Computed values

Formula & Case & Theory & Remark & Stable charge with the Fermi level at the VBM of GaN [e] & Stable charge with the Fermi level at the CBM of GaN [e] \\
\hline
a Ga dangling bond (backed by three N) with added H near the interface of SiO2 on GaN(1-100) & 0.6 Å into the GaN from interface 1 & TASK & one site in one model; shallow levels aren't counted; a lower structure may be missing; the passivant doesn't stay bonded at the defect; the defect moves or rebonds away from this site & 2 & 0.00 \\
an N dangling bond (backed by three Ga) near the interface of Al2O3 on GaN(0001) & 1.3 Å into the GaN from interface 2, the N face, (000-1), of GaN against Al2O3 & HISS & one site in one model; shallow levels aren't counted & 0.00 & -1 \\